Calculated properties

Compound; Space group; System; Method; Remark; Result
trigonal ordered Cd0.5Zn0.5S; #156; (10-10) in-plane biaxial strain of +2.4%, no out-of-plane cell relaxation; PET-OMat-S (machine-learned potential); -; "E(ε) − E(0) 10.90 meV atom⁻¹; ⟨σ_∥⟩ (tension positive) 2.993 GPa"
C15 V2Ta; #227; (001) in-plane biaxial strain of +3.6%, no out-of-plane cell relaxation; PET-OMAD-S (machine-learned potential); -; "E(ε) − E(0) 42.69 meV atom⁻¹; ⟨σ_∥⟩ (tension positive) 12.45 GPa"
rhombohedral ScY2LaO6; #146; under uniaxial strain of +1% in the [11-20] direction; PBE; -; "E(ε) − E(0) 0.776 meV atom⁻¹; σ (uniaxial, tension positive) 1.799 GPa"
tetragonal Ni7Co2Fe2Cu; #115; shear strain of +3.38% between the [110] and [001] directions; MACE-MPA-0 (machine-learned potential); -; "E(ε) − E(0) 5.245 meV atom⁻¹; τ 4.443 GPa"
Al3NPAs; P3m1; -0.8% biaxial strain in the (0001) plane; PBE; -; "E(ε) − E(0) 1.393 meV atom⁻¹; ⟨σ_∥⟩ (tension positive) -1.385 GPa"
monoclinic WSnO5; #6; shear strain of +4.5% between the [001] and [010] directions; PET-OMAD-S+D3(BJ) (machine-learned potential); doubtful: the cells may differ in a second way, such as a distortion that only some of them made, so their differences needn't come from the stated change; E(ε) − E(0) 2.128 meV atom⁻¹
orthorhombic Ga2InP3; #44; (001) in-plane biaxial strain of +2%, no out-of-plane cell relaxation; PET-MAD-S 1.6 (machine-learned potential); -; "E(ε) − E(0) 8.670 meV atom⁻¹; ⟨σ_∥⟩ (tension positive) 3.033 GPa"
InAl2P3; P3m1; +1% uniaxial strain along [1-100]; AM05; -; "E(ε) − E(0) 0.756 meV atom⁻¹; σ (uniaxial, tension positive) 1.090 GPa"
hexagonal YAgO2; #194; biaxially strained by -0.5% in the (11-20) plane; PET-OMAD-S (machine-learned potential); -; "E(ε) − E(0) 0.674 meV atom⁻¹; ⟨σ_∥⟩ (tension positive) -1.312 GPa"
trigonal ordered In0.5Al0.5N; #156; under uniaxial strain of +3% in the [0001] direction; PBEsol; -; "E(ε) − E(0) 9.218 meV atom⁻¹; σ (uniaxial, tension positive) 7.996 GPa"
orthorhombic Ni3CoGe2Si2; #25; under uniaxial strain of -3.6% in the [010] direction; r2SCAN; doubtful: the k-mesh, or the interpolation on it, may be too coarse; E(ε) − E(0) 0.237 meV atom⁻¹
monoclinic ReW3V4Zr4; #12; +2% [100] uniaxial strain, lateral dimensions fixed; PBE; -; "E(ε) − E(0) 5.206 meV atom⁻¹; σ (uniaxial, tension positive) 4.857 GPa"
PtZrS4; -; two-dimensional structure, +1% in-plane uniaxial strain perpendicular to the shortest lattice vector; SevenNet-0 (machine-learned potential); -; "E(ε) − E(0) 0.376 meV atom⁻¹; uniaxial stress as force per unit width (positive for tension) 0.327 N/m"
tetragonal NbTaK2O6; #123; +4.5% [100] uniaxial strain, lateral dimensions fixed; LDA; -; "E(ε) − E(0) 31.52 meV atom⁻¹; σ (uniaxial, tension positive) 16.79 GPa"
orthorhombic V2Ti2ZrN5; #71; biaxially strained by -0.5% in the (001) plane; SevenNet-l3i5 (machine-learned potential); -; "E(ε) − E(0) 0.667 meV atom⁻¹; ⟨σ_∥⟩ (tension positive) -2.263 GPa"
tetragonal ordered Rb0.5K0.5Cl; #123; under uniaxial strain of +1.5% in the [100] direction; r2SCAN; -; "E(ε) − E(0) 0.418 meV atom⁻¹; σ (uniaxial, tension positive) 0.264 GPa"
trigonal Cd3Se2Te; #156; biaxially strained by +2% in the (0001) plane; bond-order (force field); -; "E(ε) − E(0) 5.786 meV atom⁻¹; ⟨σ_∥⟩ (tension positive) 1.544 GPa"
cubic NiFe7; #229; biaxially strained by -1.6% in the (111) plane; CHGNet 0.3.0 (machine-learned potential); -; "E(ε) − E(0) 3.905 meV atom⁻¹; ⟨σ_∥⟩ (tension positive) -3.421 GPa"
cubic SnInSc6C2; #225; under uniaxial strain of +1% in the [110] direction; MACE-MPA-0 (machine-learned potential); -; "E(ε) − E(0) 1.141 meV atom⁻¹; σ (uniaxial, tension positive) 1.951 GPa"
Sr2InTaO6; C2/m; +3% biaxial strain in the (100) plane, other dimensions held; PET-OMat-S+D3(BJ) (machine-learned potential); -; "E(ε) − E(0) 25.57 meV atom⁻¹; ⟨σ_∥⟩ (tension positive) 9.248 GPa"
monoclinic GaCoNa2O4; #12; +2.4% [010] uniaxial strain, lateral dimensions fixed; PET-OMat-S+D3(BJ) (machine-learned potential); -; "E(ε) − E(0) 4.850 meV atom⁻¹; σ (uniaxial, tension positive) 6.428 GPa"
GaN; -; biaxially strained by -1.2% in the (11-20) plane; Stillinger-Weber (force field); -; "E(ε) − E(0) 4.021 meV atom⁻¹; ⟨σ_∥⟩ (tension positive) -4.696 GPa"
anatase-type ZrO2; #141; (110) in-plane biaxial strain of -3%, no out-of-plane cell relaxation; PBEsol; -; "E(ε) − E(0) 33.21 meV atom⁻¹; ⟨σ_∥⟩ (tension positive) -12.73 GPa"
hexagonal Mn6ScGe6; #191; under uniaxial strain of +3% in the [1-100] direction; PET-OMat-S (machine-learned potential); -; "E(ε) − E(0) 8.902 meV atom⁻¹; σ (uniaxial, tension positive) 6.578 GPa"